First-principles data

## Ra$_3$PbSe$_4$ in Cmmm
r²SCAN with spin–orbit coupling results
valence-band spin splitting: 0.00 meV
k-linear spin-splitting coefficient of the valence band: 0.00 eV Å
spin splitting Δ$_{CB}$: 0.00 meV
conduction-band spin-splitting coefficient α: 0.00 eV Å

## Li$_4$CaBi$_2$ in R$\bar{3}$m
r²SCAN with spin–orbit coupling results
valence-band spin splitting: 0.00 meV
k-linear spin-splitting coefficient of the valence band: 0.00 eV Å
spin splitting Δ$_{CB}$: 0.00 meV
conduction-band spin-splitting coefficient α: 0.00 eV Å

## C$_{10}$H$_{16}$MoN$_6$ in P$\bar{1}$
r²SCAN with spin–orbit coupling results
valence-band spin splitting: 0.00 meV
k-linear spin-splitting coefficient of the valence band: 0.00 eV Å
spin splitting Δ$_{CB}$: 0.00 meV
conduction-band spin-splitting coefficient α: 0.00 eV Å

## ZnAlON in Pca2$_1$
r²SCAN with spin–orbit coupling results
valence-band spin splitting: 3 meV
spin splitting Δ$_{CB}$: 0.00 meV

## Th(SO4)2·9H2O in P21/m
r²SCAN with spin–orbit coupling results
valence-band spin splitting: 0.00 meV
k-linear spin-splitting coefficient of the valence band: 0.00 eV Å
spin splitting Δ$_{CB}$: 0.00 meV
conduction-band spin-splitting coefficient α: 0.00 eV Å

## C$_8$H$_{20}$Cl$_4$N$_2$Pb in P2$_1$/c
r²SCAN with spin–orbit coupling results
valence-band spin splitting: 0.00 meV
k-linear spin-splitting coefficient of the valence band: 0.00 eV Å
spin splitting Δ$_{CB}$: 0.00 meV
conduction-band spin-splitting coefficient α: 0.00 eV Å

## CeAgNSe in P4/nmm
r²SCAN with spin–orbit coupling results
valence-band spin splitting: 0.00 meV
k-linear spin-splitting coefficient of the valence band: 0.00 eV Å
spin splitting Δ$_{CB}$: 0.00 meV
conduction-band spin-splitting coefficient α: 0.00 eV Å

## LaCuS2 in Pnma
r²SCAN with spin–orbit coupling results
valence-band spin splitting: 0.00 meV
k-linear spin-splitting coefficient of the valence band: 0.00 eV Å
spin splitting Δ$_{CB}$: 0.00 meV
conduction-band spin-splitting coefficient α: 0.00 eV Å

## K2UMoO6(IO3)2 in P21/c
r²SCAN with spin–orbit coupling results
valence-band spin splitting: 0.00 meV
k-linear spin-splitting coefficient of the valence band: 0.00 eV Å
spin splitting Δ$_{CB}$: 0.00 meV
conduction-band spin-splitting coefficient α: 0.00 eV Å

## C$_4$H$_{10}$AuO$_2$PSe$_2$ in Iba2
r²SCAN with spin–orbit coupling results
valence-band spin splitting: 1 meV
spin splitting Δ$_{CB}$: 4 meV

## Pb(OH)Cl (lead hydroxychloride) in Pnma
r²SCAN with spin–orbit coupling results
valence-band spin splitting: 0.00 meV
k-linear spin-splitting coefficient of the valence band: 0.00 eV Å
spin splitting Δ$_{CB}$: 0.00 meV
conduction-band spin-splitting coefficient α: 0.00 eV Å

## ThNCl (thorium nitride chloride) in P4/nmm
r²SCAN with spin–orbit coupling results
valence-band spin splitting: 0.00 meV
k-linear spin-splitting coefficient of the valence band: 0.00 eV Å
spin splitting Δ$_{CB}$: 0.00 meV
conduction-band spin-splitting coefficient α: 0.00 eV Å

## MgHf(SO4)3 in R3c
r²SCAN with spin–orbit coupling results
valence-band spin splitting: 0.00 meV
spin splitting Δ$_{CB}$: 0.00 meV

## Ag$_2$HgGeS$_4$ in I$\bar{4}$2m
r²SCAN with spin–orbit coupling results
valence-band spin splitting: 0.00 meV
k-linear spin-splitting coefficient of the valence band: 0.12 eV Å
spin splitting Δ$_{CB}$: 0.00 meV
conduction-band spin-splitting coefficient α: 0.08 eV Å

## CsRbNa2Br4 in P2/m
r²SCAN with spin–orbit coupling results
valence-band spin splitting: 0.00 meV
k-linear spin-splitting coefficient of the valence band: 0.00 eV Å
spin splitting Δ$_{CB}$: 0.00 meV
conduction-band spin-splitting coefficient α: 0.00 eV Å

## C$_{12}$H$_{12}$F$_3$NO$_3$S in P1
r²SCAN with spin–orbit coupling results
valence-band spin splitting: 0.00 meV
spin splitting Δ$_{CB}$: 0.00 meV

## Cs$_{10}$Te$_4$Se in I4/m
r²SCAN with spin–orbit coupling results
valence-band spin splitting: 0.00 meV
k-linear spin-splitting coefficient of the valence band: 0.00 eV Å
spin splitting Δ$_{CB}$: 0.00 meV
conduction-band spin-splitting coefficient α: 0.00 eV Å

## CuAsO$_4$ in I$\bar{4}$
r²SCAN with spin–orbit coupling results
valence-band spin splitting: 0.00 meV
spin splitting Δ$_{CB}$: 9 meV

## SrAgVO4 in P21/m
r²SCAN with spin–orbit coupling results
valence-band spin splitting: 0.00 meV
k-linear spin-splitting coefficient of the valence band: 0.00 eV Å
spin splitting Δ$_{CB}$: 0.00 meV
conduction-band spin-splitting coefficient α: 0.00 eV Å

## Sr(OH)F in Pmn21
r²SCAN with spin–orbit coupling results
valence-band spin splitting: 0.00 meV
k-linear spin-splitting coefficient of the valence band: 0.05 eV Å
spin splitting Δ$_{CB}$: 0.00 meV

## Ag$_2$ZrSe$_2$S in C2/m
r²SCAN with spin–orbit coupling results
valence-band spin splitting: 0.00 meV
k-linear spin-splitting coefficient of the valence band: 0.00 eV Å
spin splitting Δ$_{CB}$: 0.00 meV
conduction-band spin-splitting coefficient α: 0.00 eV Å

## C$_7$H$_9$NO$_2$ in P$\bar{1}$
r²SCAN with spin–orbit coupling results
valence-band spin splitting: 0.00 meV
k-linear spin-splitting coefficient of the valence band: 0.00 eV Å
spin splitting Δ$_{CB}$: 0.00 meV
conduction-band spin-splitting coefficient α: 0.00 eV Å

## Sr7CaTi8O24 in Pm-3m
r²SCAN with spin–orbit coupling results
valence-band spin splitting: 0.00 meV
k-linear spin-splitting coefficient of the valence band: 0.00 eV Å
spin splitting Δ$_{CB}$: 0.00 meV
conduction-band spin-splitting coefficient α: 0.00 eV Å

## K2Y4Cu4Se9 in C2/m
r²SCAN with spin–orbit coupling results
valence-band spin splitting: 0.00 meV
k-linear spin-splitting coefficient of the valence band: 0.00 eV Å
spin splitting Δ$_{CB}$: 0.00 meV
conduction-band spin-splitting coefficient α: 0.00 eV Å